DFT results

- Cd2SnS4 in I-4, No. 82: r2SCAN+rVV10 average volume per atom 25 Å³ per atom
- CaScPuO6 in P-31c, No. 163: r²SCAN average volume per atom 14 Å³ per atom
- Ac2Pu2O7 in Fd-3m, No. 227: r²SCAN average volume per atom 17 Å³ per atom
- GdSc3(BO3)4 in P-1, No. 2: r²SCAN average volume per atom 11 Å³ per atom